Ga5Al2As5Sb2 (R3m) (+1.5% uniaxial strain along [0001]) was studied in DFT-HSE06, where its calculated electronic band gap equals 0.32 eV.